First-principles data

compound  system  method  remark  TS energy vs. the neutral site alone plus a free H atom [eV]
normal Si-O bond near the interface of a-Y2O3 on a-SiO2  0.7 Å into the amorphous SiO2 from interface 1, total charge 0, reaction: among the atoms of Si-O + a free H atom, a step that breaks Y-O, Y-O and Si-O and forms Y-O, Y-O, Y-O and O-H  HISS  one path at one site in one model; a more direct path may be much lower; an end point may not be fully relaxed; may include a change elsewhere in the stack; not checked against measurements  1.62
O vacancy close to the Ge(001)/GeO2 interface  5.1 Å into the amorphous GeO2 from interface 2, total charge 0, reaction: Ge-Ge + a free H atom → Ge• + H-Ge, or a bridge of H  r2SCAN  one path at one site in one model; a doubtful saddle; may include a change elsewhere in the stack; no saddle lies above both ends; not checked against measurements  -0.12
a regular Si-O bond near the interface of amorphous Al2O3 on amorphous SiO2  0.4 Å into the amorphous Al2O3 from interface 1, total charge 0, reaction: among the atoms of Si-O + a free H atom, a step that breaks Al-O, Al-O and Al-O and forms Al-O and O-H  r2SCAN  one path at one site in one model; a more direct path may be much lower; not checked against measurements  1.52